Simulation summary

SiO₂ on (1-100)-oriented SiC (4H polytype), Si atom (bonded to 4 O at 1.59 to 1.77 Å; 3.9 Å from the defect's centre; 3.0 Å into the amorphous SiO2 from the interface) at an O vacancy (charge +2; 4.6 Å into the amorphous SiO2 from the interface) in a stack
functional: HSE06
remark: one small model of the interface; atoms move off their sites
intrinsic-atomic-orbital (IAO) charge of Si (ground state): 1.84 e

HfO₂/SiO₂/Si₀.₇₅Ge₀.₂₅(001) (channel strained to Si), Si atom (bonded to 3 Si at 2.34 to 2.36 Å; 2.4 Å from the defect's centre; 7.2 Å into the Si0.75Ge0.25 from the Si0.75Ge0.25/SiO2 interface at the channel's lower face) at a Si vacancy (charge 0; spin moment 2 μB; 7.3 Å into the Si0.75Ge0.25 from the Si0.75Ge0.25/SiO2 interface at the channel's upper face) in a stack
functional: HSE06
remark: one small model of the interface; the alloy is an ordered stand-in
intrinsic-atomic-orbital (IAO) charge of Si (ground state): -0.04 e

Al₂SiO₅/GaN(0001), added Si atom (bonded to 3 N at 1.89 to 1.91 Å; 0.7 Å into the GaN from the interface at the Ga face (0001) of GaN) at a Ga dangling bond (backed by three N) with Si in place of the Ga (charge 0; 0.7 Å into the GaN from the interface at the Ga face (0001) of GaN) in a stack
functional: HSE06
remark: one small model of the interface
intrinsic-atomic-orbital (IAO) charge of Si (ground state): 0.73 e

SiO₂/Si₀.₇₅Ge₀.₂₅(001) stack with the Si₀.₇₅Ge₀.₂₅ coherently strained to silicon, Si atom (bonded to 3 O at 1.62 to 1.65 Å and 1 Si at 2.56 Å; 1.3 Å from the defect's centre; 1.7 Å into the amorphous SiO2 from the interface) at an O vacancy (charge 0; 2.2 Å into the amorphous SiO2 from the interface) in a stack
functional: HSE06
remark: one small model of the interface; the alloy is an ordered stand-in
intrinsic-atomic-orbital (IAO) charge of Si (ground state): 1.39 e

HfO₂ on (001) silicon, Si atom (bonded to 1 O at 1.77 Å, 2 Si at 2.42 to 2.43 Å and 1 Hf at 3.08 Å; 1.3 Å from the defect's centre; 0.1 Å into the Si from the interface) at an O vacancy (charge 0; 1.0 Å into the amorphous HfO2 from the interface) in a stack
functional: HSE06
remark: one small model of the interface
intrinsic-atomic-orbital (IAO) charge of Si (ground state): 0.16 e

SiO2 on Si(110), Si atom (bonded to 1 O at 1.66 Å and 3 Si at 2.35 to 2.39 Å; 5.2 Å from the defect's centre; 1.0 Å into the Si from the interface) at interstitial H (charge -1; 1.3 Å into the amorphous SiO2 from the interface) in a stack
functional: HSE06
remark: one small model of the interface
intrinsic-atomic-orbital (IAO) charge of Si (ground state): 0.50 e

HfO₂/SiO₂/Si₀.₅Ge₀.₅(001) (channel strained to Si), Si atom (bonded to 1 O at 1.64 Å, 1 Si at 2.33 Å and 1 Ge at 2.38 Å; 0.0 Å from the defect's centre; 0.4 Å into the Si0.5Ge0.5 from the Si0.5Ge0.5/SiO2 interface at the channel's lower face) at a Si dangling bond (backed by one Ge, one O and one Si) (charge 0; spin moment 1 μB; 0.4 Å into the Si0.5Ge0.5 from the Si0.5Ge0.5/SiO2 interface at the channel's lower face) in a stack
functional: HSE06
remark: one small model of the interface; the alloy is an ordered stand-in
intrinsic-atomic-orbital (IAO) charge of Si (ground state): 0.55 e

SiO₂/Si₀.₅Ge₀.₅(001) stack with the Si₀.₅Ge₀.₅ coherently strained to silicon, Si atom (bonded to 1 O at 1.68 Å, 1 Ge at 2.40 Å and 1 Si at 2.41 Å; 1.4 Å from the defect's centre; 0.6 Å into the Si0.5Ge0.5 from the interface) at an O vacancy (charge 0; 0.2 Å into the Si0.5Ge0.5 from the interface) in a stack
functional: HSE06
remark: one small model of the interface; the alloy is an ordered stand-in
intrinsic-atomic-orbital (IAO) charge of Si (ground state): 0.57 e

Si₄O₅N₂ on (001) silicon, Si atom (bonded to 1 H at 1.47 Å, 2 O at 1.61 to 1.62 Å and 1 N at 1.72 Å; 1.9 Å from the defect's centre; 4.6 Å into the amorphous Si4O5N2 from the other interface) at an O vacancy (charge +1; spin moment 1 μB; 4.7 Å into the amorphous Si4O5N2 from the interface) in a stack
functional: HSE06
remark: one small model of the interface; atoms move off their sites; a bond of the stack has broken
intrinsic-atomic-orbital (IAO) charge of Si (ground state): 1.53 e